Calculations on Nb4Co2Ag [Cmmm] with PBEsol yield a longitudinal sound speed in the polycrystalline material of 6.046 km s⁻¹, a transverse acoustic velocity vT in polycrystalline form of 3.261 km s⁻¹ and a Debye temperature from elastic constants of 438.2 K. With HSE06, we obtain for Ca2MgHg3O6 [C2/m] a longitudinal sound speed in the polycrystalline material of 4.013 km s⁻¹, a transverse acoustic velocity vT in polycrystalline form of 1.838 km s⁻¹ and a Debye temperature from elastic constants of 244.7 K. Calculations on In3GaAsPSb2 [Amm2] with PET-MAD-S 1.6+D3(BJ) (machine-learned potential) yield a longitudinal sound speed in the polycrystalline material of 3.974 km s⁻¹, a transverse acoustic velocity vT in polycrystalline form of 2.138 km s⁻¹ and a Debye temperature from elastic constants of 231.5 K. Calculations on CrSbSe [P2_13] with PET-OMat-S (machine-learned potential) yield a longitudinal sound speed in the polycrystalline material of 4.385 km s⁻¹, a transverse acoustic velocity vT in polycrystalline form of 2.483 km s⁻¹ and a Debye temperature from elastic constants of 293.6 K. Calculations on CoPt2Cu4 [Immm] with PBEsol yield a longitudinal sound speed in the polycrystalline material of 4.705 km s⁻¹, a transverse acoustic velocity vT in polycrystalline form of 2.259 km s⁻¹ and a Debye temperature from elastic constants of 326.4 K. With MACE-MPA-0 (machine-learned potential), we obtain for FeCoPt6 [Fm-3m] a longitudinal sound speed in the polycrystalline material of 4.578 km s⁻¹, a transverse acoustic velocity vT in polycrystalline form of 2.309 km s⁻¹ and a Debye temperature from elastic constants of 313.7 K. Calculations on Nb3Mo13 [Pm-3m] with r2SCAN yield a longitudinal sound speed in the polycrystalline material of 6.466 km s⁻¹, a transverse acoustic velocity vT in polycrystalline form of 3.470 km s⁻¹ and a Debye temperature from elastic constants of 457.9 K. With PBEsol, we obtain for IrCo [I4_1/amd] a longitudinal sound speed in the polycrystalline material of 5.722 km s⁻¹, a transverse acoustic velocity vT in polycrystalline form of 3.299 km s⁻¹ and a Debye temperature from elastic constants of 474.6 K. Calculations on Sn3Ge3Si5C [Cm] with PET-OMat-S (machine-learned potential) yield a longitudinal sound speed in the polycrystalline material of 5.281 km s⁻¹, a transverse acoustic velocity vT in polycrystalline form of 3.072 km s⁻¹ and a Debye temperature from elastic constants of 357.9 K. Calculations on AlGaGe4Sb2 [I-4] with PBEsol yield a longitudinal sound speed in the polycrystalline material of 4.464 km s⁻¹, a transverse acoustic velocity vT in polycrystalline form of 2.566 km s⁻¹ and a Debye temperature from elastic constants of 286.1 K. With PBEsol, we obtain for FeCoPd2AsP [I2_12_12_1] a longitudinal sound speed in the polycrystalline material of 5.322 km s⁻¹, a transverse acoustic velocity vT in polycrystalline form of 2.350 km s⁻¹ and a Debye temperature from elastic constants of 336.8 K. Calculations on Zr3TiPd12 [P-3m1] with PBEsol yield a longitudinal sound speed in the polycrystalline material of 5.463 km s⁻¹, a transverse acoustic velocity vT in polycrystalline form of 2.929 km s⁻¹ and a Debye temperature from elastic constants of 391.8 K.